Simulation summary

Sr6GeO8 (space group Fm-3m) by rigid-ion Morse (force field) => shear modulus (Hill average) 45.54 GPa, Young's modulus (Hill average) 114.2 GPa, elastic constant C11 152.8 GPa, elastic constant C12 39.68 GPa, elastic constant C44 39.40 GPa, highest zone-centre vibration of the computed cell 634.9 cm⁻¹
Cs3In2I5 (space group C2/m) by PET-MAD-S 1.6 (machine-learned potential) => shear modulus (Hill average) 4.35 GPa, Young's modulus (Hill average) 11.38 GPa, Poisson's ratio (Hill average) 0.310, longitudinal speed of sound in a polycrystal 1.956 km/s, transverse speed of sound in a polycrystal 1.027 km/s, elastic Debye temperature 92.26 K
K2LuInO4 (space group P2/m) by DFT-PBEsol => shear modulus (Hill average) 53.55 GPa, Young's modulus (Hill average) 134.9 GPa, Poisson's ratio (Hill average) 0.260, longitudinal speed of sound in a polycrystal 5.204 km/s, transverse speed of sound in a polycrystal 2.964 km/s
Mg3Mn3Se4Te2 (space group P3m1) by PET-OMat-S (machine-learned potential) (remark: not the ground state) => shear modulus (Hill average) 12.06 GPa, Young's modulus (Hill average) 32.96 GPa, elastic constant C11 59.55 GPa, elastic constant C12 31.64 GPa, elastic constant C13 30.45 GPa, elastic constant C33 67.38 GPa
Eu2Ag6AlGa3 (space group P-6m2) by PET-OMat-S (machine-learned potential) => shear modulus (Hill average) 26.91 GPa, Young's modulus (Hill average) 70.71 GPa, elastic constant C11 94.74 GPa, elastic constant C12 47.91 GPa, elastic constant C13 42.49 GPa, elastic constant C33 116.0 GPa
Ta5NbAs2P4 (space group P1) by PET-MAD-S 1.6 (machine-learned potential) => shear modulus (Hill average) 102.5 GPa, Young's modulus (Hill average) 256.0 GPa, highest zone-centre vibration of the computed cell 387.3 cm⁻¹, energy of mixing from Nb3AsP2 and Ta3AsP2 in the Fdd2 structure -0.183 meV/atom, Poisson's ratio (Hill average) 0.249, longitudinal speed of sound in a polycrystal 5.329 km/s
Mg2Ag2Ga2SeS5 (space group P1) by DFT-PBEsol => shear modulus (Hill average) 17.87 GPa, Young's modulus (Hill average) 48.97 GPa, highest zone-centre vibration of the computed cell 384.9 cm⁻¹, energy of mixing from MgAgGaSe3 and MgAgGaS3 in the Cm structure -4.701 meV/atom, Poisson's ratio (Hill average) 0.370, longitudinal speed of sound in a polycrystal 4.640 km/s
Mo6PtGa (space group Pm-3) by PET-OMat-S (machine-learned potential) => shear modulus (Hill average) 83.44 GPa, Young's modulus (Hill average) 222.5 GPa, elastic constant C11 374.8 GPa, elastic constant C12 145.7 GPa, elastic constant C44 67.35 GPa, Poisson's ratio (Hill average) 0.333
LaCu2BiO2Se2 (space group P4mm) by AM05 => shear modulus (Hill average) 33.29 GPa, Young's modulus (Hill average) 88.02 GPa, elastic constant C11 161.1 GPa, elastic constant C12 54.39 GPa, elastic constant C13 58.48 GPa
AlBiO4 (space group Cmmm) by DFT-r2SCAN => shear modulus (Hill average) 101.6 GPa, Young's modulus (Hill average) 259.8 GPa, Poisson's ratio (Hill average) 0.278, longitudinal speed of sound in a polycrystal 6.674 km/s, transverse speed of sound in a polycrystal 3.701 km/s
MgHfPtPd (space group F-43m) by SevenNet-l3i5 (machine-learned potential) => shear modulus (Hill average) 25.04 GPa, Young's modulus (Hill average) 71.01 GPa, elastic constant C11 157.3 GPa, elastic constant C12 138.2 GPa, elastic constant C44 46.63 GPa, Poisson's ratio (Hill average) 0.418
Mg2SnGeSe6 (space group R3) by SevenNet-l3i5 (machine-learned potential) => shear modulus (Hill average) 14.62 GPa, Young's modulus (Hill average) 40.19 GPa, elastic constant C11 83.53 GPa, elastic constant C12 50.09 GPa, elastic constant C13 35.94 GPa, elastic constant C33 72.41 GPa